formula  symmetry  method  result
BaAl2S4  #125  r2SCAN+rVV10  electron mass (in the ab plane) 0.89 m_e; electron mass (along c) 0.50 m_e
MnPtO4  #109  r2SCAN+U  electron mass (in the ab plane) 0.43 m_e; electron mass (along c) 1.4 m_e
AcGeF7  P21/m  r²SCAN  electron mass (at 5° from [10−1]) 0.55 m_e; electron mass (along b) 0.65 m_e; electron mass (at 9° from [101]) 0.67 m_e
Cs2Sc2PaS6  #12  r2SCAN+rVV10  electron mass (at 10° from a) 1.0 m_e; electron mass (along b) 1.4 m_e; electron mass (at 10° from the normal to the ab plane) 1.5 m_e